Simulation summary

Formula, Case, Method, Remark, ⁶⁷Zn quadrupole coupling constant (C_Q) [MHz], ηQ
amorphous Ga-Zn oxide (Ga:Zn = 1:5), "Zn atom (bonded to 3 O; to 4 O without the defect; 3.59 Å from the defect) at interstitial H (charge -1; as H on metal; nearest metals Zn at 1.6 Å, Zn at 1.7 Å, Zn at 3.1 Å, Zn at 3.5 Å and Ga at 3.5 Å)", r²SCAN, such values missed their lab check; a learned potential made the glass; usually not the lowest form at this charge; includes a lasting rearrangement of the glass, 52.8, 0.36